| Crystal | Symmetry | Case | Theory | Remark | Result | observed |
|---|---|---|---|---|---|---|
| CsRbLiSb | P21/m | - | DFT-PBEsol | doubtful | one-third of the trace of the high-frequency dielectric tensor 6.600; long-wavelength index of refraction (isotropic average) 2.569 | - |
| strontium nitride fluoride | Fd-3m | - | r2SCAN+D3(BJ)-ATM | - | one-third of the trace of the high-frequency dielectric tensor 4.291; long-wavelength index of refraction (isotropic average) 2.071; birefringence Δn (n_e − n_o) 0.000 | - |
| BaCaSiS4 | P2_1/m | - | DFT (r2SCAN) | - | one-third of the trace of the high-frequency dielectric tensor 4.489; long-wavelength index of refraction (isotropic average) 2.119 | - |
| Fr2Li3IBr4 | Cm | - | DFT (r2SCAN) | - | one-third of the trace of the high-frequency dielectric tensor 2.883; long-wavelength index of refraction (isotropic average) 1.698 | - |
| Ge2N2O | Cc | - | DFT (r2SCAN) | - | one-third of the trace of the high-frequency dielectric tensor 3.993; long-wavelength index of refraction (isotropic average) 1.998 | Ge2N2O (phase not stated): refractive index = 1.8 (film, GeO2 layer nitrided by long ammonia anneal) |
| alpha-Ga4GeO8 | - | - | r2SCAN+D3(BJ)-ATM | - | one-third of the trace of the high-frequency dielectric tensor 3.620; long-wavelength index of refraction (isotropic average) 1.903 | - |
| LiBeBi intermetallic | P6_3mc | - | HLE16 | doubtful | one-third of the trace of the high-frequency dielectric tensor 16.96; long-wavelength index of refraction (isotropic average) 4.119 | - |
| ordered Ba0.5Ca0.5Mg2SbBi | Cm | - | DFT-PBEsol | doubtful | one-third of the trace of the high-frequency dielectric tensor 11.98; long-wavelength index of refraction (isotropic average) 3.462 | - |
| Mg2ZnSSe2 | Imm2 | - | HLE16 | - | one-third of the trace of the high-frequency dielectric tensor 3.918; long-wavelength index of refraction (isotropic average) 1.979 | - |
| lithium triniobate | C2/c | - | r2SCAN+D3(BJ) | - | one-third of the trace of the high-frequency dielectric tensor 5.196; long-wavelength index of refraction (isotropic average) 2.279 | - |
| Sr2Al2Si2P5N | P1 | - | DFT (r2SCAN) | - | one-third of the trace of the high-frequency dielectric tensor 8.081; long-wavelength index of refraction (isotropic average) 2.843 | - |
| barium hafnium oxide (Ba6HfO8) | Fm-3m | external pressure of 4 GPa | DFT (LDA) | - | one-third of the trace of the high-frequency dielectric tensor 3.998; long-wavelength index of refraction (isotropic average) 2.000; birefringence Δn (n_e − n_o) 0.000 | - |